Calculated properties

bare Cu(111), reaction Zr(NMe2)4 → C8H23N4Zr* + H* (by C-H scission; Zr(NMe2)4 = tetrakis(dimethylamido)zirconium) at a full inhibitor layer of acetic acid (bound by AcOH → C2H3O2* + ½ H2; 6.7 per nm²), 1.48 nm² cell by r2SCAN+rVV10 (remark: an unconfirmed saddle; the inhibitors move aside, over an unknown barrier) => Bader charge of the reacting Cu atom at the transition state 0.24 e, Bader charge of the reacting C atom at the transition state 0.52 e, Bader charge of the reacting H atom at the transition state -0.15 e